Computed values

## ZnEt2 adsorbed on amorphous Si3N4 with 4.3 F and 4.3 NH per nm², coverage 0.86 × 10¹⁴ cm⁻², molecular state
ωB97M-V//r²SCAN+rVV10 results
remark: not checked against measurements; one small patch, and a learned potential made the glass; the surface is metastable, as it has a lower form
adsorption energy (negative if bound): -0.82 eV